O vacancy in a-InGaZnO4 (quench rate 270 K/ps) (168-atom supercell, sample 8) was studied in HISS (remark: a learned potential made the glass; not checked against measurements; corrected for the glass's own relaxation), where its macroscopic migration barrier, highest saddle on the easiest long-range path minus deepest-site energy, q = +2 equals 1.27 eV.